Calculated properties

fluorinated monoclinic ZrO2(-111), with 18.0 F per nm², reaction Zr* + 4 F* + CH3COOH(g) → Zr vacancy + ZrF3(CH3COO)(g) + HF(g) at a top Zr atom (originally bonded to 6 F; already out on the surface, 6.4 Å from its lattice site), in a rebuilt form of the surface, 1.33 nm² cell; RPBE//r²SCAN+rVV10 (remark: r2SCAN+rVV10 missed its lab check on which materials etch; the surface has many rebuilt forms, and lower ones may exist; the surface is metastable, as it has a lower form); overall energy of reaction per atom etched: 1.23 eV